DFT results

BaSrGa2 [P-1], P-1 order with 67% unlike pairs; DFT-LDA (remark: doubtful: the cells may differ in a second way, such as a distortion that only some of them made, so their differences needn't come from the stated change); density of states within about 0.4 eV of the Fermi level: 0.625 states/eV per atom